DFT results

r²SCAN+rVV10 predicts that C14H9F3N3 [P-1, No. 2] has a mean Bader charge (C) of 0.29 e, a mean Bader charge (H) of 0.08 e, a mean Bader charge (N) of -0.93 e and a mean Bader charge (F) of -0.68 e.

r²SCAN+U gives Tl2InNpBr8 (thallium indium neptunium bromide) [P2/m, No. 10] a mean Bader charge (Tl) of 0.72 e, a mean Bader charge (In) of 1.52 e, a mean Bader charge (Np) of 2.02 e and a mean Bader charge (Br) of -0.62 e.

r2SCAN meta-GGA predicts that Sc2InC (scandium indium carbide) [R-3m, No. 166] has a mean Bader charge (Sc) of 1.64 e, a mean Bader charge (In) of -1.04 e and a mean Bader charge (C) of -2.24 e.

r²SCAN+rVV10 predicts that Li2TlScI6 (lithium thallium scandium iodide) [R3, No. 146] has a mean Bader charge (Li) of 0.91 e, a mean Bader charge (Tl) of 0.59 e, a mean Bader charge (Sc) of 1.81 e and a mean Bader charge (I) of -0.70 e.

r²SCAN+rVV10 gives TlScSe2 (thallium scandium selenide) [R-3m, No. 166] a mean Bader charge (Tl) of 0.57 e, a mean Bader charge (Sc) of 1.80 e and a mean Bader charge (Se) of -1.19 e.

r2SCAN meta-GGA gives Ti3PdO [Cmcm] a mean Bader charge (Ti) of 1.20 e, a mean Bader charge (Pd) of -2.08 e and a mean Bader charge (O) of -1.53 e.

r2SCAN meta-GGA predicts that intermetallic LiCa2Rh2 [Immm, No. 71] has a mean Bader charge (Li) of 0.83 e, a mean Bader charge (Ca) of 1.29 e and a mean Bader charge (Rh) of -1.71 e.

r2SCAN meta-GGA gives Sc2TiCo5Si2 [P4/mbm] a mean Bader charge (Sc) of 1.58 e, a mean Bader charge (Ti) of 1.34 e, a mean Bader charge (Co) of -0.88 e and a mean Bader charge (Si) of -0.04 e.